LiNiPO4 [Cmcm, no. 63] by DFT-HSE06 => free path beyond which half of the heat is carried at 300 K by the Boltzmann equation in HSE06 25.6 nm, share of the heat-carrying phonons' scattering that is by four-phonon collisions at 300 K by the Boltzmann equation in HSE06 6.6 %
BiMoO4 [Cmcm] by DFT-HSE06 => free path beyond which half of the heat is carried at 300 K by the Boltzmann equation in HSE06 2.8 nm, share of the heat-carrying phonons' scattering that is by four-phonon collisions at 300 K by the Boltzmann equation in HSE06 16.8 %